According to r2SCAN meta-GGA, La2Pd4ZnSn3 (P-4m2) has an absorptive part of the interband relative permittivity at 3 eV of 8.2 and an absorptive part of the interband relative permittivity at 5 eV of 6.2. According to r2SCAN meta-GGA, Ce3Al (Pm-3m) has an absorptive part of the interband relative permittivity at 3 eV of 12 and an absorptive part of the interband relative permittivity at 5 eV of 7.7. According to r2SCAN+rVV10, NbTe3 (P21/m) has an absorptive part of the interband relative permittivity at 3 eV of 19 and an absorptive part of the interband relative permittivity at 5 eV of 8.7. According to r2SCAN meta-GGA, AuCu3-type YIn3 (Pm-3m) has an absorptive part of the interband relative permittivity at 0.5 eV of 46, an absorptive part of the interband relative permittivity at 0.75 eV of 18, an absorptive part of the interband relative permittivity at 1 eV of 34, an absorptive part of the interband relative permittivity at 1.25 eV of 42, an absorptive part of the interband relative permittivity at 1.5 eV of 39 and an absorptive part of the interband relative permittivity at 2 eV of 30. According to r2SCAN meta-GGA, LaVSn3 (P63/mmc) has an absorptive part of the interband relative permittivity at 0.5 eV of 12, an absorptive part of the interband relative permittivity at 0.75 eV of 7.9, an absorptive part of the interband relative permittivity at 1 eV of 24, an absorptive part of the interband relative permittivity at 1.25 eV of 43, an absorptive part of the interband relative permittivity at 1.5 eV of 36 and an absorptive part of the interband relative permittivity at 2 eV of 31. According to r2SCAN meta-GGA, LaMg10Pd2 (Fmmm) has an absorptive part of the interband relative permittivity at 0.5 eV of 123, an absorptive part of the interband relative permittivity at 0.75 eV of 68, an absorptive part of the interband relative permittivity at 1 eV of 43, an absorptive part of the interband relative permittivity at 1.25 eV of 29, an absorptive part of the interband relative permittivity at 1.5 eV of 21 and an absorptive part of the interband relative permittivity at 2 eV of 15. At the r2SCAN meta-GGA level, Zr2Be2Tl (Cmmm) shows an absorptive part of the interband relative permittivity at 0.5 eV of 32, an absorptive part of the interband relative permittivity at 0.75 eV of 37, an absorptive part of the interband relative permittivity at 1 eV of 30, an absorptive part of the interband relative permittivity at 1.25 eV of 27, an absorptive part of the interband relative permittivity at 1.5 eV of 23 and an absorptive part of the interband relative permittivity at 2 eV of 19. At the r2SCAN+rVV10 level, Sr4InS5 (I4) shows an absorptive part of the interband relative permittivity at 3 eV of 2.0 and an absorptive part of the interband relative permittivity at 5 eV of 5.4. According to r2SCAN meta-GGA, Ba2Au6ZnSi (Fm-3m) has an absorptive part of the interband relative permittivity at 3 eV of 17 and an absorptive part of the interband relative permittivity at 5 eV of 4.5. According to r2SCAN meta-GGA, Cu2ZnInSe4 (I-42m) has an absorptive part of the interband relative permittivity at 0.5 eV of 15, an absorptive part of the interband relative permittivity at 0.75 eV of 9.0, an absorptive part of the interband relative permittivity at 1 eV of 3.9, an absorptive part of the interband relative permittivity at 1.25 eV of 0.85, an absorptive part of the interband relative permittivity at 1.5 eV of 0.25 and an absorptive part of the interband relative permittivity at 2 eV of 0.67. At the r2SCAN meta-GGA level, Ta8W2Mo (C2/m) shows an absorptive part of the interband relative permittivity at 0.5 eV of 97, an absorptive part of the interband relative permittivity at 0.75 eV of 59, an absorptive part of the interband relative permittivity at 1 eV of 36, an absorptive part of the interband relative permittivity at 1.25 eV of 20, an absorptive part of the interband relative permittivity at 1.5 eV of 15 and an absorptive part of the interband relative permittivity at 2 eV of 18. At the r2SCAN meta-GGA level, VFeRh2 (I4/mmm) shows an absorptive part of the interband relative permittivity at 3 eV of 23 and an absorptive part of the interband relative permittivity at 5 eV of 7.7.